According to LDA, Ba<sub>3</sub>Mg<sub>6</sub>CuAg<sub>2</sub>In<sub>3</sub> in Fmm2, #42 (remark: doubtful: it includes the strain energy of another functional's geometry) has an excess enthalpy over a mechanical mixture of I4mm BaMg<sub>2</sub>AgIn and I4mm BaMg<sub>2</sub>CuIn of 0.234 meV/atom.